{"formula": "Sn2Pb3Se5", "sg": "R-3m", "case": "(11-20) slab, 4.3 Å film", "xc": "HSE06 hybrid DFT", "E_vac − E_CBM [eV]": 3.15}
{"formula": "NbTaAs2Se2", "sg": "C2/c", "xc": "TM", "average volume per atom [Å³ per atom]": 18.5}
{"formula": "IrMo", "sg": "P4/mmm", "case": "(110) slab, 7.7 Å film", "xc": "r2SCAN+SOC", "N(E) within ~0.2 eV of EF [states/eV per atom]": 0.940}
{"formula": "Al3InP3As", "sg": "R3m", "case": "neutral phosphorus vacancy (V_P) (next to 1 Al and 3 In), 32-atom cell, from the pure elements", "xc": "BLYP", "remark": "doubtful: it includes the strain energy of another functional's geometry", "defect formation enthalpy ΔHf [eV]": 1.75}
{"formula": "PdZr2Si2", "sg": "Immm", "case": "neutral palladium vacancy (V_Pd), 35-atom cell", "xc": "r2SCAN meta-GGA", "average outward displacement of the defect's nearest neighbors [Å]": -0.108, "maximum displacement of a host atom from its unrelaxed position [Å]": 0.118}
{"formula": "Cu2AuPt9", "sg": "P4/mmm", "case": "neutral gold vacancy (V_Au), 48-atom cell", "xc": "r2SCAN+SOC", "N(E) within ~0.4 eV of EF [states/eV per atom]": 0.877}
{"formula": "HfMgO3", "sg": "R-3", "case": "neutral hafnium antisite on the magnesium site (Hf_Mg), 40-atom cell, from the pure elements", "xc": "HSE06 hybrid DFT", "remark": "doubtful: it includes the strain energy of another functional's geometry", "defect formation enthalpy ΔHf [eV]": 2.60}
{"formula": "AlGa3Te10", "sg": "Cm", "xc": "r2SCAN+rVV10", "mass density [g/cc]": 5.506, "mean nearest-neighbor separation [Å]": 2.668, "a [Å]": 16.06, "b [Å]": 4.173, "lattice constant c [Å]": 13.61, "β angle of the conventional unit cell [°]": 90.34}
{"formula": "stannite-type ZnCu2SiTe4", "case": "copper-site silver (Ag_Cu), 1 in 8", "xc": "DFT (PBEsol)", "theoretical energy gap between occupied and unoccupied states [eV]": 0.200}
{"formula": "ordered Mg0.5Zn0.5S", "sg": "Cm", "xc": "HSE06 hybrid DFT", "average nearest-neighbor distance around Zn (CN = 4) [Å]": 2.370}
{"formula": "ordered CdS0.6Te0.4", "sg": "Cm", "case": "sulfur-site arsenic (As_S) (site 2 of 3), 1 in 9", "xc": "r2SCAN+D4", "remark": "doubtful: the moment doesn't fit the electron count, so bands are partly filled on this k-mesh", "total magnetic moment per cell [Bohr magnetons]": 0.555, "largest atomic spin magnetic moment [Bohr magnetons]": 0.146}
{"formula": "GaCuTe2", "sg": "P3m1", "case": "(11-20) slab, 8.5 Å film", "xc": "r2SCAN meta-GGA", "E_vac − E_CBM [eV]": 4.02}
{"formula": "CuCa2O3", "sg": "Immm", "case": "copper-site gallium (Ga_Cu), 1 in 5", "xc": "HSE06 hybrid DFT", "remark": "doubtful: it includes the strain energy of another functional's geometry", "substitution energy E_sub [eV]": -1.43}
{"formula": "Sn6Au2NiPd", "sg": "P21/c", "case": "(010) slab, 9.6 Å film", "xc": "r2SCAN meta-GGA", "N(E) within ~0.2 eV of EF [states/eV per atom]": 0.460}
{"formula": "V3B2", "sg": "P4/mbm", "case": "boron-site bromine (Br_B), 1 in 12", "xc": "r2SCAN meta-GGA", "N(E) within ~0.4 eV of EF [states/eV per atom]": 0.368}
{"formula": "Al2PbO4", "sg": "Ama2", "xc": "HSE06 hybrid DFT", "theoretical band-gap energy [eV]": 5.32}